DFT (LDA) run on MoNbSi (space group Fmmm) (remark: doubtful: it includes the strain energy of another functional's geometry) finished: formation energy per atom = -0.45 eV/atom
rev-vdW-DF2 run on Mo3S4SeTe (space group Cm) (remark: doubtful: it includes the strain energy of another functional's geometry) finished: formation energy per atom = -0.84 eV/atom
DFT-r2SCAN run on Ga3AlAu4Mg4 (space group P-43m) finished: formation energy per atom = -0.43 eV/atom
DFT-PBEsol run on BAl2P2As (space group P3m1) finished: formation energy per atom = -0.17 eV/atom